First-principles data

alpha-GaN, rhodium in an interstitial position (Rh_i), charge 0, spin 1/2, about C1 symmetry, nucleus: Ga with 4 N at 1.91 to 2.04 Å and 1 Rh at 2.50 Å, 2.5 Å from the atom with the most spin
functional: PBEsol on HSE06 geometries
remark: the isotropic part lacks core polarization
isotropic ⁶⁹Ga hyperfine coupling a: -26.7 MHz
axial ⁶⁹Ga hyperfine coupling b (A∥ = a + 2b): 3.68 MHz